{"compound": "thermal ALD of Ni2Al3 on Al-terminated Ni2Al3(10-11) from NiCp2, then Al(N(CH3)2)3, then H2", "system": "doses: 10 Pa for 2 s then 100 Pa for 10 s then 100 Pa for 10 s, with 5 s purges", "method": "a mean-field microkinetic model on RPBE//rev-vdW-DF2 (worse than guessing on published processes)", "remark": "this model missed its lab check; the model has no sink for the precursor's carbon, so any that stays limits growth; saturation is unsure, as dense layers rebuild the surface; no growth of Ni2Al3, with solid C favoured; that may be false, as this functional puts deposition too far uphill", "net Al growth per cycle (200 °C) [atoms/nm²]": 0.00, "net Ni growth per cycle (200 °C) [atoms/nm²]": 0.00, "net Al growth per cycle (300 °C) [atoms/nm²]": 0.00, "net Ni growth per cycle (300 °C) [atoms/nm²]": 0.00, "net Al growth per cycle (400 °C) [atoms/nm²]": 0.18, "net Ni growth per cycle (400 °C) [atoms/nm²]": 0.00}
{"compound": "thermal ALD of CuAl2 on Al-terminated θ-CuAl2(001) from Cu(hfac)(cod), then Al(CH3)3, then H2", "system": "doses: 10 Pa for 2 s then 100 Pa for 10 s then 100 Pa for 10 s, with 5 s purges, cod: 1,5-cyclooctadiene, hfac: hexafluoroacetylacetonate", "method": "a mean-field microkinetic model on RPBE//rev-vdW-DF2 (worse than guessing on published processes)", "remark": "this model missed its lab check; the precursor already loosens a ligand as it lands; the model has no sink for the precursor's carbon, so any that stays limits growth; saturation is unsure, as dense layers rebuild the surface; no growth of CuAl2, with solid C favoured; that may be false, as this functional puts deposition too far uphill", "net Al growth per cycle (100 °C) [atoms/nm²]": 0.00, "net Cu growth per cycle (100 °C) [atoms/nm²]": 0.00, "net Al growth per cycle (200 °C) [atoms/nm²]": -0.0080, "net Cu growth per cycle (200 °C) [atoms/nm²]": 0.00}
{"compound": "thermal ALD of RuAl on Al/Ru-terminated RuAl(110) from Ru(chd)(CO)3, then AlH3(N(CH3)3)", "system": "doses: 10 Pa for 2 s then 100 Pa for 10 s, with 5 s purges, chd: 1,3-cyclohexadiene", "method": "a mean-field microkinetic model on optB88-vdW//rev-vdW-DF2 (worse than guessing on published processes)", "remark": "this model missed its lab check; growth from the precursor alone may be false; the model has no sink for the precursor's carbon, so any that stays limits growth; the cycles deposit an excess of the co-reactant's metal, with solid Al2O3 favoured; the co-reactant alone keeps depositing its own metal", "net Al growth per cycle (100 °C) [atoms/nm²]": 4.6e+06, "net Ru growth per cycle (100 °C) [atoms/nm²]": 0.0053}
{"compound": "thermal ALD of NiAl on Al/Ni-terminated NiAl(110) from Ni(iPr-amd)2, then AlH3(N(CH3)3)", "system": "doses: 10 Pa for 2 s then 100 Pa for 10 s, with 5 s purges, iPr-amd: N,N'-diisopropylacetamidinate", "method": "a mean-field microkinetic model on RPBE//rev-vdW-DF2 (worse than guessing on published processes)", "remark": "this model missed its lab check; the precursor already loosens a ligand as it lands; the model has no sink for the precursor's carbon, so any that stays limits growth; the cycles deposit an excess of the co-reactant's metal; the co-reactant alone keeps depositing its own metal", "net Al growth per cycle (100 °C) [atoms/nm²]": 460000, "net Ni growth per cycle (100 °C) [atoms/nm²]": 0.00, "net Al growth per cycle (200 °C) [atoms/nm²]": 1.2e+07, "net Ni growth per cycle (200 °C) [atoms/nm²]": 0.00, "net Al growth per cycle (300 °C) [atoms/nm²]": 1.2e+07, "net Ni growth per cycle (300 °C) [atoms/nm²]": 0.00}